Calculated properties

amorphous InGaZnO4 generated with a cooling rate of 3 K/ps, O atom (bonded to 1 In, 1 Ga and 1 Zn; 3.57 Å from the defect) at interstitial H (charge +1; as a hydroxyl; nearest metals Zn at 2.3 Å, In at 2.7 Å, In at 2.7 Å, In at 2.8 Å and Zn at 3.0 Å) | r²SCAN (remark: not checked against measurements; a learned potential made the glass; without the cell's charged background, about 0.2 eV higher per unit of positive charge; with the core hole its sign may differ) | O 1s binding energy shift without final-state effects, relative to the O average in the defect-free film 0.01 eV | defect-induced initial-state shift in the O 1s binding energy of the same atom 0.53 eV